{"compound": "baddeleyite-type HfO2", "system": "substitutional Ag on the Hf site, charge 0, spin 1/2, about C1 symmetry, nucleus: O with 3 Hf at 2.06 to 2.16 Å and 1 O at 2.36 Å, 2.36 Å from the atom with the most spin", "method": "PBEsol on HSE06 geometries", "Fermi contact hyperfine coupling a_iso of ¹⁷O [MHz]": -24.8, "¹⁷O dipolar hyperfine coupling T (A∥ = a_iso + 2T) [MHz]": -36.8, "¹⁷O CQ [MHz]": -3.34, "spin-up minus spin-down electron count in the atom's Voronoi cell [electrons]": 0.235}
{"compound": "the gas-phase dissociative electron attachment e⁻ + P(NEtMe)2(OH) → P(NEtMe)2⁻ + OH", "method": "B2GP-PLYP-D3(BJ)//ωB97X-D3(BJ)", "remark": "not checked against measurements", "thermochemical threshold at 0 K [eV]": 3.58}
{"compound": "reaction Ru(hfac)2(CO)2* → Ru(CF3C(O)CC(CF3)O)(hfac)(CO)2* + H* on Ru(0001) precovered with 0.6 hfac per nm²", "system": "1.59 nm² cell, hfac: hexafluoroacetylacetonate", "method": "rev-vdW-DF2", "remark": "this method missed its lab check on clean surfaces' barriers", "transition-state energy relative to that on the clean surface, both referenced to the gas phase [eV]": -0.23}
{"compound": "bare (111)-oriented rhodium surface", "system": "surface Rh atom (bonded to 9 Rh, and to 2 C of the adsorbate; 0.2 Å above the adsorbate-free surface's top heavy atom; one of 2 alike) beside reacted RuCp2 (split into C5H5Ru (on Rh) and C5H5 (on Rh)), coverage 1.01 × 10¹⁴ cm⁻²", "method": "RPBE ΔSCF on r2SCAN+rVV10 geometries", "remark": "its lab check passed, but had no case like this; other products may be lower", "binding energy of the Rh 3d5/2 photoemission line (zero at the Fermi level, calibrated using one measured line) [eV]": 307.20, "binding energy offset of the rhodium 3d5/2 photoemission peak from the substrate's own peak [eV]": -0.02}
{"compound": "the gas-phase protolysis WOF4 + CH3CH2OH → WO(CH3CH2O)F3 + HF", "method": "r2SCAN-D4//ωB97X-D3(BJ)", "remark": "the same calculation in ωB97M-V missed its lab check on activation energies; the saddle lies below the separated products", "enthalpy barrier at 298 K with respect to the free reactants on the singlet potential energy surface [kJ mol⁻¹]": -14.1}
{"compound": "GaN", "space_group": "P6_3mc", "system": "Sc_Ga at a perfect a-type screw dislocation in the basal plane, Burgers vector 1/3⟨11-20⟩, line along ⟨11-20⟩, core structure: shuffle set, in the middle of a six-membered ring, one defect per 12.7 Å of line", "method": "HSE06 on r2SCAN geometries", "remark": "not checked against measurements", "equilibrium charge state q at the dislocation core for EF = E_VBM + Eg/2 [e]": 0.00, "lowest-formation-energy charge state in the bulk crystal, EF at midgap [e]": 0.00}
{"compound": "SiH4* on Ir(111) bearing 2.5 pre-adsorbed N,N′-dimethylacetamidinate (Me-amd) ligands per nm²", "system": "1.61 nm² cell, Me-amd: N,N'-dimethylacetamidinate", "method": "RPBE//rev-vdW-DF2", "remark": "the same calculation in rev-vdW-DF2 missed its lab check on clean surfaces; a pose with a barely broken bond is lower; an adsorbed state may be short-lived; only a state on top of the layer, and a chemisorbed one may have been missed; it may split as it lands", "energy of adsorption (negative = exothermic) [eV]": 0.23}
{"compound": "a shorted capacitor of tetragonal (P4mm) BaTiO3 (001) between Pt(001) electrodes", "system": "17 cation planes thick, ending in TiO2, fcc Pt strained to fit the film, abrupt single-domain model, with Al in place of all the outermost cations at its top interface, polarized toward the top interface", "method": "PBEsol on r2SCAN+rVV10 geometries", "remark": "not checked against measurements; carriers spilled into the film in r2SCAN+rVV10, so barriers and fields reflect a pinned band edge, not the interface; carriers spilled into the film in r2SCAN+rVV10, so barriers and fields reflect a pinned band edge, not the interface in the reference capacitor", "top-interface n-type SBH change from its stoichiometric value [eV]": 0.04}
{"compound": "amorphous indium zinc oxide with an atomic In:Zn ratio of 5:1", "system": "O atom (bonded to 3 In and 1 Zn; 2.91 Å from the defect) at interstitial H (charge +1; as a hydroxyl; nearest metals Zn at 2.4 Å, In at 2.6 Å, Zn at 2.7 Å, In at 2.7 Å and In at 2.8 Å)", "method": "HSE06 on r2SCAN geometries", "remark": "such values missed their lab check; a learned potential made the glass", "C_Q(¹⁷O) [MHz]": 1.77}
{"compound": "hydrolytic cleavage of the Si-C bond in aqueous Si(CH3)(OH)2-CH3 (a cluster representing a low-k OSG dielectric)", "system": "3 additional explicit waters, pure water, dissociative mechanism", "method": "LC-ωPBE-D3(BJ)/SMD//B3LYP-D4", "remark": "this method missed its lab check", "ΔG‡ at 25 °C (maximum rise in G from the reactants or any prior minimum) [kJ mol⁻¹]": 203.0, "base-10 logarithm of the per-bond Eyring rate (s⁻¹) in neat water at 25 °C": -22.8}
{"compound": "the reaction SiH3Cl* → SiH2Cl* + H* on Co/Si-terminated CoSi(100) precovered with 3.4 CO per nm²", "system": "1.17 nm² cell", "method": "harmonic transition-state theory on optB88-vdW//rev-vdW-DF2", "remark": "the same calculation in rev-vdW-DF2 missed its lab check on clean surfaces' barriers; it may split as it lands", "log10(k1/s⁻¹), forward step, T = 200 °C": 10.0, "log10(k1/s⁻¹), forward step, T = 300 °C": 10.6, "log10(k1/s⁻¹), forward step, T = 400 °C": 11.1}
{"compound": "alpha-quartz SiO2", "space_group": "P3_221", "system": "substitutional Zr on the Si site next to a vacant O site, most stable geometry for each charge state", "method": "HSE06 hybrid DFT", "remark": "not checked against measurements", "V_rel (q = -1, EF = VBM) [Å³]": 19.4, "ΔV_rel (q = -1, EF = EC) [Å³]": 2.6}
{"compound": "F-covered AlN(0001) (3 F per 4 topmost Al)", "system": "F atom (bonded to W; F-W 1.83 Å) of intact adsorbed WF6, coverage 1.00 × 10¹⁴ cm⁻²", "method": "r2SCAN on r2SCAN+rVV10 geometries", "remark": "the slab has an unscreened polarization field; a bond of the surface opens", "ground-state q_Bader(F) [e]": -0.52}
{"compound": "rhombohedral perovskite LaAlO3", "system": "substitutional Ag on the Al site", "method": "DD-RSH-CAM", "remark": "less sure for a partly filled d or f shell; r2SCAN misplaces the host's 4f levels; a charge may not be stable; the host's gap may be too wide", "transition level ε(+2/+1) measured from the VBM [eV]": 1.40, "transition level ε(+2/+1) measured down from the CBM [eV]": 5.02, "transition level ε(+1/0) measured from the VBM [eV]": 1.49, "donor ionization energy (+1/0) [eV]": 4.93}
{"compound": "amorphous gallium zinc oxide with an atomic Ga:Zn ratio of 5:1", "system": "O atom (bonded to 3 Ga; 2.89 Å from the defect) (the lower in coupling of 2 such) at interstitial H (charge -1; as a hydroxyl; nearest metals Ga at 2.3 Å, Zn at 2.4 Å, Ga at 2.6 Å, Ga at 3.1 Å and Zn at 3.2 Å)", "method": "LAK on r2SCAN geometries", "remark": "such values missed their lab check; a learned potential made the glass; metals trap two of the electrons", "C_Q(¹⁷O) [MHz]": 5.04}
{"compound": "CH3CH2CH2N(CH3)CH3(a) → CH3CHCH2N(CH3)CH3(a) + H(a) on the Al-terminated (10-11) face of Ni2Al3", "method": "RPBE//rev-vdW-DF2", "remark": "not checked against measurements", "ΔE_rxn (species adsorbed separately) [eV]": -0.43}